GW (G0W0 from HSE06) predicts that Ti2ZrSr3O9 (Cmmm) (at 6 GPa) has a calculated band gap Eg of 4.25 eV.
DFT (PBEsol) predicts that RuTi3 (Fm-3m) (at 7.5 GPa) has an average volume per atom of 14.4 Å3/atom.
hybrid DFT (HSE06) predicts that HfW3Se5Te3 (P3m1) has an electronic DOS in a window of about ±0.4 eV centered on the Fermi energy of 0.371 states/eV per atom.
rev-vdW-DF2 gives BiAs7Te12 (Pm) (remark: doubtful: it includes the strain energy of another functional's geometry) a ΔHf of 0.00 eV/atom.
DD-r2SCANH gives InAlAgLiS4 (I-4) a calculated band gap Eg of 3.66 eV.
DFT (r2SCAN) gives HoSb2O4Cl (P4/mmm) a net magnetic moment μ of 0.50 μ_B/atom.
optPBE-vdW predicts that Mg3Hg2Se2Te3 (Imm2) has a ΔHf of -0.63 eV/atom.
DFT (PBEsol) gives Ni6IrFe (P4/mmm) an aggregate compressional wave velocity VP of 5.719 km s⁻¹, a polycrystalline transverse sound velocity of 2.983 km s⁻¹ and an elastic Debye temperature θD of 445.9 K.
DFT (r2SCAN) gives PbCdSnS3 (P3m1) an effective mass of electrons of 0.27 m_e.
mBJ gives ordered PbTe0.2Se0.8 (C2/m) (at 3 GPa) a calculated band gap Eg of 0.86 eV.
DFT (PBEsol) predicts that Pd2Ba2TeSeO12 (C2) has a ΔHf of -1.36 eV/atom.
GW (G0W0 from r2SCAN) gives BAlAs2 (P3m1) a calculated minimum direct energy gap of 0.869 eV.